Computed values

GaN (P63mc) with Al on 1.39% of the Ga sites (6.1×10²⁰ cm⁻³), periodic array of neutral dopants, at the undoped r2SCAN lattice, site symmetry 3m
functional: DFT-r2SCAN
remark: not checked against measurements
mean nearest-neighbour distance of aluminum: 1.893 Å
shortest nearest-neighbour bond length at the aluminum atom: 1.891 Å
max. Al NN distance: 1.898 Å
Al off-centering distance: 0.00 Å
average nearest-neighbor distance of the replaced atom in the undoped crystal: 1.948 Å